Calculated properties

crystal & symmetry & method & result \\
\hline
LaTiNiAs₂ & I4̄m2, tetragonal & PET-OMat-S (machine-learned potential) & volume 19.6 Å³/atom \\
rock-salt MgSe & Fm3̄m, cubic & PBEsol & energy relative to the wurtzite structure -44.40 meV/atom \\
HfSiC₂ & P6₃mc, hexagonal & PET-OMAD-S+D3(BJ) (machine-learned potential) & volume 12.8 Å³/atom \\
ScAlF₆ & Fm3̄m, cubic & HSE06 & calculated band gap 9.20 eV \\